DFT results

- Hf3Mn3Ge2Si (P-62m): r2SCAN V_zz(Si) -1.09 ×10²¹ V/m², η_Q(Si) 0.00